DFT results

Within r2SCAN meta-GGA, the sodium lanthanum yttrium selenide Na<sub>2</sub>LaYSe<sub>4</sub> in No. 10 is found to have a harmonic mean of the directional hole effective masses of 0.676 m0. Within vdW-DF-C09, the lead tin telluride Pb<sub>4</sub>Sn<sub>3</sub>Te<sub>7</sub> in No. 160 (remark: doubtful) is found to have a harmonic mean of the directional hole effective masses of 0.077 m0. the barium titanium sulfide BaTiS<sub>4</sub> in No. 15 (biaxial ε<sub>∥</sub> = -2%, (100) plane) was studied in DFT (PBEsol), where its harmonic mean of the directional hole effective masses equals 0.984 m0, its strain-induced change in total energy equals 5.366 meV per atom and its average in-plane stress (tensile positive) equals -1.569 GPa. Within MS-B86bl, Sb6MoO12 in R-3 (remark: doubtful) is found to have a harmonic mean of the directional hole effective masses of 1.272 m0.